Computed values

| compound | method | refractive index at 589 nm (along a) | refractive index at 589 nm (along b) | refractive index at 589 nm (along c) |
|---|---|---|---|---|
| olivine-type LiInGeO4 | r²SCAN shifted to the HSE06 gap | 1.84 | 1.81 | 1.85 |